Calculated properties

We ran r2SCAN on IrIn2BiO8 [Cmmm] (biaxial ε_∥ = -0.8%, (001) plane) and found that its maximum site-projected spin moment is 1.144 μB, its elastic strain energy is 1.609 meV atom⁻¹ and its average in-plane normal stress (+ tensile, − compressive) is -2.229 GPa. We ran GLLB-SC on Li9BiSb2 [Immm] (biaxial ε_∥ = +1.5%, (001) plane) and found that its harmonic mean of the directional hole effective masses is 0.283 m_0. When WMoRe2Te8 [Imm2] is calculated with rev-vdW-DF2 (remark: doubtful: two programs disagree under rev-vdW-DF2), the E_form is 0.04 eV/atom. We ran r2SCAN on AgYS2O8 [C2/m] and found that its ⟨d_NN⟩ (Y site, 6-fold coordination) is 2.245 Å.